Formula; Space group; Case; Method; Remark; Result
Pd12Al3Cd; No. 229; -; GGA-PBEsol; doubtful: the cell and its end members may not have kept one structure; mixing enthalpy with respect to Pm-3m Pd3Cd and Pm-3m Pd3Al 5.587 meV/atom
CsTl2NbTe4; No. 121; (100) face, 16.4 Å film; optB88-vdW; -; theoretical lowest direct band-gap energy E_dir 1.284 eV
InTeS; No. 14; (110) face, 8.4 Å film; MS-B86bl; -; theoretical VBM–CBM gap 0.0 eV
W3SnS4Se4; No. 6; arsenic at the sulfur position (site 1 of 4), 1 in 8; r²SCAN; doubtful: it includes the strain energy of another functional's geometry; ΔE_sub 1.8 eV